First-principles data

[GGA-PBEsol] Sr2Pt4GaAl3 intermetallic in C222, La substituting for Sr, 1 in 6: density of states within about 0.4 eV of the Fermi energy = 0.527 states/eV per atom
[HSE] magnesium gold arsenide (Mg4Au3As) in R-3m, Cd substituting for Au (14-fold site), 1 in 12: density of states within about 0.4 eV of the Fermi energy = 0.246 states/eV per atom
[r²SCAN] Ta3NbW8 in P3m1, neutral W vacancy (site 2 of 8), 36-atom cell: density of states within about 0.4 eV of the Fermi energy = 0.587 states/eV per atom
[HISS] RuO2 in Pa-3, Si substituting for O, 12.5% Si: density of states within about 0.4 eV of the Fermi energy = 0.318 states/eV per atom
[HSE] Ag3BiTe4 in C2/m, P substituting for Te (next to 4 Ag and 2 Bi), 1 in 12: density of states within about 0.4 eV of the Fermi energy = 0.384 states/eV per atom
[HSE] TaZn2 in P63/mmc (remark: doubtful: the average over energy may be far from the value at the Fermi level itself, and can even change the other way): density of states within about 0.4 eV of the Fermi energy = 0.401 states/eV per atom
[r²SCAN] Rh6NiPt intermetallic in Cmmm: density of states within about 0.4 eV of the Fermi energy = 1.319 states/eV per atom, spin polarization near E_F = -3.93 %, Hill shear modulus = 139.4 GPa, Hill-averaged Young's modulus = 355.9 GPa, maximum atom-resolved spin moment = 1.001 μ_B, ΔH_mix relative to Rh3Ni (I4/mmm) and Rh3Pt (I4/mmm) = 8.187 meV per atom
[GGA-PBEsol] Zr2MnIr2NiAl2 in P-4m2: density of states within about 0.4 eV of the Fermi energy = 0.580 states/eV per atom
[r²SCAN+rVV10] mu-phase Ta7Ni6: density of states within about 0.4 eV of the Fermi energy = 0.880 states/eV per atom
[SCAN+rVV10] lanthanum yttrium tin oxide (La2Y2Sn2O) in I4/mmm: density of states within about 0.4 eV of the Fermi energy = 0.762 states/eV per atom
[v2-sregTM] Ta3W2Mo3 intermetallic in R-3m, Sc substituting for Ta, 1 in 12: density of states within about 0.4 eV of the Fermi energy = 0.662 states/eV per atom
[HISS] Y3Ni8Ga in Cm, neutral Y vacancy (next to 3 Ga, 12 Ni and 1 Y), 36-atom cell: density of states within about 0.4 eV of the Fermi energy = 0.446 states/eV per atom